{"formula": "tetragonal Mn₃IrO", "sg": "P-4m2, tetragonal", "xc": "PBE", "net magnetization [μB per atom]": 0.10}